Simulation summary

crystal	space group	theory	result
antimony thiophosphate (SbPS₄)	P-1	r2SCAN+rVV10	electron density of states mass 2.8 m_e; effective density of conduction states at 300 K 1.2e+20 per cm³; distance to the next conduction band 0.00 eV; hole mass 3.8 m_e; hole density of states mass 3.5 m_e; effective density of valence states at 300 K 1.6e+20 per cm³
Na3Ga3GeO8	R-3m	r2SCAN	nearest neighbours (Ge–O) 1.92 Å; nearest neighbours (Ga–O) 1.99 Å; nearest neighbours (Na–O) 2.36 Å
NbMnRh₁₄	P4/mmm	r2SCAN	net moment 0.00 μB/atom
Na8TiAs4	Fd-3m	r2SCAN	electron density of states mass 13 m_e; effective density of conduction states at 300 K 1.2e+21 per cm³; distance to the next conduction band 0.00 eV; hole mass 1.4 m_e; hole density of states mass 2.7 m_e; effective density of valence states at 300 K 1.1e+20 per cm³